DFT results

| crystal | symmetry | case | method | remark | result |
|---|---|---|---|---|---|
| chlorinated HfO2(-111) (monoclinic) with 2.3 terminal Cl and 6.9 bridging Cl per square nanometre | - | one impact of a neutral 15 eV Ar atom, 0° incidence, aimed 0.1 Å from the midpoint of the widest opening between the uppermost atoms, line of flight 0.14 Å from an O atom lying 0.6 Å beneath the top and 1.89 Å from a Hf atom lying 0.1 Å beneath the top, T_slab = 0 K, depths below the topmost host atom (negative above) | r2SCAN molecular dynamics | the total energy wasn't well conserved; one trajectory, not a mean | kinetic energy (KE) of the substrate atoms at a simulation time of 309.3 fs 6.61 eV |
| polar Pca2_1 Hf0.5Zr0.5O2(001) slab between the O faces of two RuO2(100) electrodes shorted together | - | 8 cation planes thick, ordered alloy, rutile RuO2 strained to fit the film, abrupt single-domain model, polarization counted from cubic fluorite, with 1 O removed for each outermost cation at its top interface, polarized away from the top interface | r2SCAN+rVV10 | not checked against measurements | bulk value of the average out-of-plane cation–anion polar shift 0.29 Å |
| alpha-quartz GeO2 | P3121 | Al on Ge's site next to N on O's site, charge 0, spin 1, about C1 symmetry | DD-PBE0 on HSE06 geometries | - | total spin population on the Al atoms 0.00 electrons; total spin population on the Ge atoms 0.00 electrons; total spin population on the N atoms 1.86 electrons; total spin population on the O atoms 0.14 electrons |
| hydroxylated m-ZrO2(-111) at a bridging OH coverage of 4.5 nm⁻² | - | O atom (bonded to C and Si) of intact adsorbed Si(OEt)4, adsorbate coverage of 0.75 per nm² | HSE06 ΔSCF on r2SCAN+rVV10 geometries | its lab check passed, but had no case like this; a bond of the surface opens | O 1s binding energy (referenced to the vacuum level of the adsorbate-free surface, calibrated to one measured line) 536.78 eV; O 1s CLS relative to the substrate component 2.14 eV |